According to MS2, Na2Al2Se3S (P1, no. 1) (remark: doubtful) has a hole mass (harmonic mean over directions) of 1.724 m_e. At the r²SCAN level, Ag2In2GeO6 (C2/m, no. 12) shows a hole mass (harmonic mean over directions) of 1.695 m_e. At the r²SCAN level, HfAuAl (F-43m) shows a hole mass (harmonic mean over directions) of 0.940 m_e. At the mBEEF level, BeZnTe2 (Cm) shows a hole mass (harmonic mean over directions) of 0.305 m_e. According to r²SCAN, CaNbNO2 (P4mm) (remark: doubtful) has a hole mass (harmonic mean over directions) of 1.114 m_e. According to mBEEF, MgPb3SnTe5 (R3m, no. 160) has a hole mass (harmonic mean over directions) of 0.106 m_e. At the PBEsol level, MgCd4S3Te2 (I-4m2) (remark: doubtful) shows a hole mass (harmonic mean over directions) of 0.289 m_e. According to PBEsol, Al3NPAs (Imm2) (remark: doubtful) has a hole mass (harmonic mean over directions) of 0.313 m_e. At the r²SCAN level, CaZn4O5 (I4/mmm, no. 139) shows a hole mass (harmonic mean over directions) of 1.052 m_e. At the PBEsol level, Cs2Pb2I3Cl2Br (Amm2, no. 38) shows a hole mass (harmonic mean over directions) of 0.194 m_e and a highest zone-centre vibration of the computed cell of 215.6 cm⁻¹. At the HSE06 level, BaPb3SbSe2Br (Immm) shows a hole mass (harmonic mean over directions) of 0.162 m_e and a highest zone-centre vibration of the computed cell of 156.2 cm⁻¹. According to r²SCAN, SrGeTe2 (R-3m, no. 166) has a hole mass (harmonic mean over directions) of 0.556 m_e.